1. Si, substitutional sulfur dopant next to a substitutional aluminum dopant (S_Si–Al_Si), charge 0, spin 1/2, about Cs symmetry, nucleus: Si with 4 Si at 2.35 to 2.36 Å, 3.65 Å from the atom with the most spin, mean of 2 alike: r2SCAN on HSE06 geometries (remark: the isotropic part lacks core polarization) ²⁹Si isotropic hyperfine coupling constant -32.3 MHz, axial spin-dipolar term b of the ²⁹Si A-tensor (A∥ = a_iso + 2b) -2.03 MHz